First-principles data

SrLaRu2Sn2 in P4mm by DFT-PBEsol -> density of states N(E) averaged over approximately E_F ± 0.2 eV 0.822 states/eV per atom, Hill shear modulus 29.08 GPa, Young's modulus E in the Hill approximation 75.39 GPa, C11 132.6 GPa, C12 58.08 GPa, C13 31.92 GPa